r2SCAN+rVV10 shifted to the HSE06 gap gives SnGe3Se4 [Pmn21] a refractive index at long wavelengths of 2.94, an electronic permittivity of 8.64, a refractive index at 589 nm of 3.47, a birefringence at long wavelengths of 0.734, a birefringence at 589 nm of 1.325 and an onset of direct absorption at 1 per μm of 1.76 eV.